[r2SCAN] RbLiHgSe2 (rubidium lithium mercury selenide) (space group I-4m2): formation enthalpy = -1.03 eV/atom
[PET-OMat-S (machine-learned potential)] ordered Ni2Ge0.5Si0.5 (space group P4/mmm): formation enthalpy = -0.28 eV/atom
[MACE-MPA-0 (machine-learned potential)] ordered In0.75Ga0.25Sb (space group R-3m): formation enthalpy = 0.01 eV/atom
[r2SCAN] LiAgAl2Se4 (lithium silver aluminum selenide) (space group I-4): formation enthalpy = -1.01 eV/atom
[SevenNet-l3i5 (machine-learned potential)] Sr4Sb2O (space group I4mm): formation enthalpy = -1.59 eV/atom
[TM] Bi4Te3 (bismuth telluride) (space group R-3m) (remark: doubtful: it includes the strain energy of another functional's geometry): formation enthalpy = -0.18 eV/atom
[r2SCAN+D3(BJ)] InBiS2 (indium bismuth sulfide) (space group R-3m) (remark: doubtful: it includes the strain energy of another functional's geometry): formation enthalpy = -0.59 eV/atom
[PET-OMat-S (machine-learned potential)] RbTiSe2 (space group C2/c): formation enthalpy = -1.21 eV/atom
[r2SCAN] ZrNi8 (space group I4/mmm), spins ferromagnetic: formation enthalpy = -0.13 eV/atom
[SevenNet-l3i5 (machine-learned potential)] intermetallic MgZrNi (space group P-62m) (remark: doubtful: it relaxed to a cell whose proportions differ from the given one's by over 8%): formation enthalpy = -0.27 eV/atom
[MACE-MPA-0 (machine-learned potential)] Cu4Zn2SiGeSe4Te4 (space group Amm2): formation enthalpy = -0.28 eV/atom
[r2SCAN] Ba2CuO2ClBr (space group I4mm): formation enthalpy = -2.29 eV/atom